Calculated properties

[PET-OMAD-S (machine-learned potential)] CuGaS2 (copper gallium disulfide) (P3m1, no. 156): elastic stiffness coefficient c44 = 22.75 GPa
[SevenNet-l3i5 (machine-learned potential)] Pb3HfTi2O9 (Pmm2, no. 25): minimum optical phonon frequency ω_min at the Γ point (imaginary modes negative) = 39.28 1/cm
[PBE] La2MnAlO6 (P4/mmm), at 8 GPa (remark: doubtful): total magnetic moment per atom = 0.35 μ_B/atom
[SevenNet-0 (machine-learned potential)] EuNb2O6 (P4/mmm), +2% uniaxial strain along [001], other dimensions held: E_strain = 5.502 meV per atom, axial stress under uniaxial loading (tensile positive) = 5.924 GPa
[r2SCANh] La2ScGaO6 (P2_1/c, no. 14), in the unit cell of La2ScInO6: theoretical bandgap = 5.60 eV
[PBE+U] SrSc2TiO6 (Imm2, no. 44): theoretical bandgap = 3.05 eV
[PBE] Pt2Hg2O7 (Fd-3m, no. 227), +2% [001] uniaxial strain: E_strain = 2.524 meV per atom, axial stress under uniaxial loading (tensile positive) = 3.364 GPa
[mBJ] K5SnAs3 (P21/c): me* = 0.39 m_e